First-principles data

Formula & Space group & Functional & Result \\
\hline
cubic MgO₂ & - & r²SCAN+D3(BJ) & volume 9.3 Å³ per atom \\
Al2TeSe & P-6m2 & LDA & computed band gap 0.66 eV \\